{"formula": "SrMgBi2", "sg": "P4/nmm", "xc": "r2SCAN+rVV10", "NN Mg–Bi separation [Å]": 2.96, "shortest Bi–Bi bond length [Å]": 3.25, "NN Sr–Bi separation [Å]": 3.51}
{"formula": "Ba8Au2Si", "sg": "Cm", "xc": "r2SCAN meta-GGA", "NN Ba–Au separation [Å]": 3.25, "NN Ba–Si separation [Å]": 3.31}
{"formula": "BaAg5In", "sg": "I-4m2", "xc": "r2SCAN meta-GGA", "shortest Ag–Ag bond length [Å]": 2.81, "NN Ag–In separation [Å]": 2.83, "NN Ba–Ag separation [Å]": 3.22}
{"formula": "SrCaCdBi2", "sg": "Cmc21", "xc": "r2SCAN+rVV10", "NN Cd–Bi separation [Å]": 2.93, "NN Ca–Bi separation [Å]": 3.22, "NN Sr–Bi separation [Å]": 3.32}